Computed values

According to HSE06 ΔSCF on r2SCAN+rVV10 geometries, a surface Hf atom (bonded to 4 O and 2 F, and to Cl of the adsorbate; 1.0 Å below the adsorbate-free surface's top heavy atom) beside intact adsorbed MoO2Cl2 on fluorinated (001) surface of monoclinic HfO2 with a bridging F coverage of 7.6 nm⁻² (surface concentration Γ = 0.95 nm⁻²) (remark: its lab check passed, but had no case like this; one of several forms of this termination; the surface is metastable, as it has a lower form; partly dissociated, with a bond stretched by over 18%; less sure for a transition metal in a compound) has a core-level Hf 4f7/2 binding-energy shift (relative to the substrate's own line) of 0.64 eV.
At the HSE06 on r2SCAN geometries level, an O atom (bonded to 1 In, 1 Ga and 1 Zn at 1.84 to 2.10 Å) in amorphous InGaZnO4 (cooled at 270 K/ps) (defect-free, quenched sample 3) (remark: such values missed their lab check; a learned potential made the glass; the sign means little, as η is near 1) shows a quadrupole coupling C_Q of ¹⁷O of -4.30 MHz.